LaNO4 (Pcca, no. 54) by r2SCAN+SOC → SOC-induced valence-band spin splitting 0.00 meV, valence-band spin-splitting strength αv 0.00 eV Å, spin splitting of the conduction band 0.00 meV, spin-splitting strength α in the conduction band 0.00 eV Å
AsLaO3 (R-3m, no. 166) by r2SCAN+SOC → SOC-induced valence-band spin splitting 0.00 meV, valence-band spin-splitting strength αv 0.00 eV Å, spin splitting of the conduction band 0.00 meV, spin-splitting strength α in the conduction band 0.00 eV Å
CuFrS4Y2 (Cmcm, no. 63) by r2SCAN+SOC → SOC-induced valence-band spin splitting 0.00 meV, valence-band spin-splitting strength αv 0.00 eV Å, spin splitting of the conduction band 0.00 meV, spin-splitting strength α in the conduction band 0.00 eV Å
BrHPt (Ama2, no. 40) by r2SCAN+SOC → SOC-induced valence-band spin splitting 310 meV, spin splitting of the conduction band 260 meV
AgBaLaSTe2 (Cmcm, no. 63) by r2SCAN+SOC → SOC-induced valence-band spin splitting 0.00 meV, valence-band spin-splitting strength αv 0.00 eV Å, spin splitting of the conduction band 0.00 meV, spin-splitting strength α in the conduction band 0.00 eV Å
O6Rb2TeTi (R3, no. 146) by r2SCAN+SOC → SOC-induced valence-band spin splitting 0.00 meV, spin splitting of the conduction band 0.00 meV
KRbSnZn (P21/m, no. 11) by r2SCAN+SOC → SOC-induced valence-band spin splitting 0.00 meV, valence-band spin-splitting strength αv 0.00 eV Å, spin splitting of the conduction band 0.00 meV, spin-splitting strength α in the conduction band 0.00 eV Å
Bi2O9Se3 (P21/c, no. 14) by r2SCAN+SOC → SOC-induced valence-band spin splitting 0.00 meV, valence-band spin-splitting strength αv 0.00 eV Å, spin splitting of the conduction band 0.00 meV, spin-splitting strength α in the conduction band 0.00 eV Å
Cl4Cs3In (Cmcm, no. 63) by r2SCAN+SOC → SOC-induced valence-band spin splitting 0.00 meV, valence-band spin-splitting strength αv 0.00 eV Å, spin splitting of the conduction band 0.00 meV, spin-splitting strength α in the conduction band 0.00 eV Å
Ag2Cl8Mg3 (C2/m, no. 12) by r2SCAN+SOC → SOC-induced valence-band spin splitting 0.00 meV, valence-band spin-splitting strength αv 0.00 eV Å, spin splitting of the conduction band 0.00 meV, spin-splitting strength α in the conduction band 0.00 eV Å
Cl6InSrTl (P-31c, no. 163) by r2SCAN+SOC → SOC-induced valence-band spin splitting 0.00 meV, valence-band spin-splitting strength αv 0.00 eV Å, spin splitting of the conduction band 0.00 meV, spin-splitting strength α in the conduction band 0.00 eV Å
AsCuMg (P4/nmm, no. 129) by r2SCAN+SOC → SOC-induced valence-band spin splitting 0.00 meV, valence-band spin-splitting strength αv 0.00 eV Å, spin splitting of the conduction band 0.00 meV, spin-splitting strength α in the conduction band 0.00 eV Å